Computed values

HfCl4 adsorbed on OH-terminated 4H-SiC(0001), with one OH on each top Si atom, molecularly adsorbed at 1.02 per nm² by r²SCAN+rVV10 (remark: an idealized termination) => closest nonbonded contact between adsorbate Hf and surface O 3.64 Å, largest Δd(Hf-Cl) on adsorption 0.006 Å